We ran Boltzmann equation in PET-OMat, on a structure that the potential relaxed and DFT didn't on MgMnO2 (R-3m) (temperature: 300) and found that its MLIP-BTE fraction of phonon thermal conductivity arising from intermode tunneling at 300 K is 3.00 %, its τ_4ph⁻¹/τ_tot⁻¹ for heat-carrying phonons at T = 300 K (machine-learned potential, Boltzmann equation) is 9.0 %, its Λ_50 at 300 K (phonon BTE, MLIP) is 21.9 nm, its lattice thermal conductivity κ_a at 300 K (Boltzmann transport, ML potential) is 13.11 W/m-K, its lattice thermal conductivity along the b axis at 300 K from the Boltzmann transport equation with a machine-learning potential is 13.11 W/m-K and its c-axis phonon thermal conductivity κ_ph at T = 300 K (Boltzmann transport equation, MLFF) is 11.46 W/m-K.